Calculated properties

Compound  Symmetry  System  Method  Strain energy [meV per atom]  Direction-averaged in-plane stress σ_ip (positive for tension) [GPa]
Au1 Cs1 F6  R-3m  biaxially strained by +1% in the (0001) plane  SCAN+rVV10  -0.017  0.537